Simulation summary

AuBa [Pm-3m, no. 221] | DFT (r2SCAN) | CIELAB lightness L*: 68 | CIELAB a*: -8 | CIE b*: 19 | chroma in the CIE L*a*b* colour space: 20
AgAsMg [Pnma, no. 62] | DFT (r2SCAN) | CIELAB lightness L*: 74 | CIELAB a*: 1 | CIE b*: -5 | chroma in the CIE L*a*b* colour space: 5
B4CoHf [Pbam, no. 55] | DFT (r2SCAN) | CIELAB lightness L*: 72 | CIELAB a*: 2 | CIE b*: 6 | chroma in the CIE L*a*b* colour space: 6
Ag2GaMg8 [Immm, no. 71] | DFT (r2SCAN) | CIELAB lightness L*: 91 | CIELAB a*: -1 | CIE b*: -1 | chroma in the CIE L*a*b* colour space: 2
MgMnCu4 [F-43m] | DFT (r2SCAN) | CIELAB lightness L*: 84 | CIELAB a*: 4 | CIE b*: 1 | chroma in the CIE L*a*b* colour space: 4
CrIrNi6 [I4/mmm, no. 139] | DFT (r2SCAN) | CIELAB lightness L*: 86 | CIELAB a*: 1 | CIE b*: -1 | chroma in the CIE L*a*b* colour space: 1
V4AuInC2 [P-6m2] | DFT (r2SCAN) | CIELAB lightness L*: 80 | CIELAB a*: 2 | CIE b*: 3 | chroma in the CIE L*a*b* colour space: 3
Al5Pd3Y2 [Ibam, no. 72] | DFT (r2SCAN) | CIELAB lightness L*: 76 | CIELAB a*: 0.00 | CIE b*: 7 | chroma in the CIE L*a*b* colour space: 7
GeMgRhRu [F-43m, no. 216] | DFT (r2SCAN) | CIELAB lightness L*: 73 | CIELAB a*: -2 | CIE b*: 0.00 | chroma in the CIE L*a*b* colour space: 2
LaFe4P12 [Im-3] | DFT (r2SCAN) | CIELAB lightness L*: 75 | CIELAB a*: 1 | CIE b*: 0.00 | chroma in the CIE L*a*b* colour space: 1
CrHf2In [P4/mmm, no. 123] | DFT (r2SCAN) | CIELAB lightness L*: 77 | CIELAB a*: 4 | CIE b*: -6 | chroma in the CIE L*a*b* colour space: 7
Fe3MnW2 [P6_3/mmc, no. 194] | DFT (r2SCAN) | CIELAB lightness L*: 82 | CIELAB a*: 2 | CIE b*: 3 | chroma in the CIE L*a*b* colour space: 4
D023 Al3Zr [I4/mmm, no. 139] | DFT (r2SCAN) | CIELAB lightness L*: 81 | CIELAB a*: -1 | CIE b*: 4 | chroma in the CIE L*a*b* colour space: 4
PPtRh [Pcca, no. 54] | DFT (r2SCAN) | CIELAB lightness L*: 76 | CIELAB a*: 1 | CIE b*: 3 | chroma in the CIE L*a*b* colour space: 3
Sc2HfZr [Pmm2] | DFT (r2SCAN) | CIELAB lightness L*: 78 | CIELAB a*: 1 | CIE b*: 8 | chroma in the CIE L*a*b* colour space: 8
AuBaGe2SiSr [Fmmm, no. 69] | DFT (r2SCAN) | CIELAB lightness L*: 72 | CIELAB a*: -1 | CIE b*: 0.00 | chroma in the CIE L*a*b* colour space: 1
InLu2 [P6_3/mmc, no. 194] | DFT (r2SCAN) | CIELAB lightness L*: 77 | CIELAB a*: 6 | CIE b*: 6 | chroma in the CIE L*a*b* colour space: 9
Ca2PtZn [P2_1/m, no. 11] | DFT (r2SCAN) | CIELAB lightness L*: 77 | CIELAB a*: -3 | CIE b*: 3 | chroma in the CIE L*a*b* colour space: 4
Nb4NiInC2 [P-6m2] | DFT (r2SCAN) | CIELAB lightness L*: 77 | CIELAB a*: 2 | CIE b*: -1 | chroma in the CIE L*a*b* colour space: 2
Ca2Cu3Ga6 [P-62m] | DFT (r2SCAN) | CIELAB lightness L*: 82 | CIELAB a*: 0.00 | CIE b*: 5 | chroma in the CIE L*a*b* colour space: 5
BaInSn [P6_3/mmc, no. 194] | DFT (r2SCAN) | CIELAB lightness L*: 77 | CIELAB a*: 1 | CIE b*: 3 | chroma in the CIE L*a*b* colour space: 3
BRh6Zn5 [Immm, no. 71] | DFT (r2SCAN) | CIELAB lightness L*: 76 | CIELAB a*: -2 | CIE b*: 1 | chroma in the CIE L*a*b* colour space: 2
CoNi6Rh [P4/mmm] | DFT (r2SCAN) | CIELAB lightness L*: 86 | CIELAB a*: 1 | CIE b*: 0.00 | chroma in the CIE L*a*b* colour space: 1
AgBi6Pt [R-3, no. 148] | r2SCAN+rVV10 | CIELAB lightness L*: 87 | CIELAB a*: 1 | CIE b*: 2 | chroma in the CIE L*a*b* colour space: 2
Ge2La6PSe3 [C2/m, no. 12] | r2SCAN+rVV10 | CIELAB lightness L*: 60 | CIELAB a*: 1 | CIE b*: -6 | chroma in the CIE L*a*b* colour space: 6
AuPtY [Cmcm, no. 63] | DFT (r2SCAN) | CIELAB lightness L*: 74 | CIELAB a*: -4 | CIE b*: 1 | chroma in the CIE L*a*b* colour space: 4
CdPd2Pt [Cmmm, no. 65] | DFT (r2SCAN) | CIELAB lightness L*: 84 | CIELAB a*: 0.00 | CIE b*: 5 | chroma in the CIE L*a*b* colour space: 5
LiPb2PdO6 [P21/c] | DFT (r2SCAN) | CIELAB lightness L*: 59 | CIELAB a*: -4 | CIE b*: -2 | chroma in the CIE L*a*b* colour space: 5
B4Ir5Sr2 [Fmmm, no. 69] | DFT (r2SCAN) | CIELAB lightness L*: 76 | CIELAB a*: -2 | CIE b*: 5 | chroma in the CIE L*a*b* colour space: 5
Ag3La4Pt [Pmm2, no. 25] | DFT (r2SCAN) | CIELAB lightness L*: 74 | CIELAB a*: 6 | CIE b*: 6 | chroma in the CIE L*a*b* colour space: 8
Al4Ir2LaNi [R-3m, no. 166] | DFT (r2SCAN) | CIELAB lightness L*: 78 | CIELAB a*: -1 | CIE b*: 6 | chroma in the CIE L*a*b* colour space: 6
Al2Au4CuMg [R-3m, no. 166] | DFT (r2SCAN) | CIELAB lightness L*: 86 | CIELAB a*: 1 | CIE b*: -4 | chroma in the CIE L*a*b* colour space: 4